Computed values

## C2/c Nb2O5(100) on Pbcm TlF(100)
r2SCAN+rVV10 with HSE06 band edges results
valence band offset of Nb2O5 with respect to TlF: -0.875 eV
conduction band offset of Nb2O5 with respect to TlF: -0.263 eV

## Fd-3m Si(110) on Pnma SrIn2O4(001), fit 3
r2SCAN+rVV10 with HSE06 band edges results
valence band offset of Si with respect to SrIn2O4: 3.04 eV
conduction band offset of Si with respect to SrIn2O4: 0.669 eV

## amorphous Ta1O2.14N0.24 on GaN
r2SCAN with hybrid band edges results
remark: a learned potential made the glass; this method failed a lab check: barrier for electrons
CBO (Ta1O2.14N0.24 relative to GaN): 1.09 eV

## CaFI on SnSe2
r2SCAN+rVV10 results
interlayer binding energy: 10.5 meV/Å^2
interlayer spacing: 3.69 Å
interfacial dipole shift: -0.0722 eV

## 1L MoTe2 contacted by Cr(100)
r2SCAN+rVV10 with HSE06 band edges results
remark: the sheet didn't stay whole; this method failed a lab check: a barrier's change between two contacts, against spectra
barrier height Φ_Bn: 0.680 eV
barrier height Φ_Bp: 0.696 eV

## CdRu–a-HfO2 interface
r2SCAN meta-GGA results
remark: a learned potential made the glass
Φ_m of the separated electrode: 3.85 eV
unrelaxed W_sep: 0.662 J m-2

## P6/mmm ZrB2(0001) with a Fm-3m Pt(111) overlayer
r2SCAN+rVV10 results
work of separation: 6.08 J m-2
shortest interfacial contact distance: 2.58 Å
contact potential difference Φ(Pt) − Φ(ZrB2): 1.17 eV

## monoclinic Sc5O2 (C2/m)
DFT (PBEsol) results
shear modulus of elasticity: 42 GPa
Young's modulus (Y): 111 GPa